Calculated properties

Calculations on AgZn2AlO4 (#121) (carriers: electrons) with a thermal average over PBEsol's bands (fitted to HSE06's) yield a conduction-band conductivity mass m*σ based on HSE06 band energies of 0.313 m_e.